At the LDA level, rutile tin dioxide (input structure in space group 58, Pnnm) (remark: doubtful: it includes the strain energy of another functional's geometry) shows an energy relative to the rutile structure of 0.01 meV/atom.
At the revPBE+D3(BJ) level, tetragonal germania (input structure in space group 58, Pnnm) shows an energy relative to the rutile structure of 0.000 meV/atom.
At the revPBE+D3(BJ) level, beta-cristobalite silica in I-42d, No. 122 shows an energy relative to the rutile structure of -24.23 meV/atom.